First-principles data

Q: What does hybrid DFT (HSE06) give for Cu2HgAl2S5 (space group Cc, #9)?
A: The calculated energy band gap is 1.36 eV.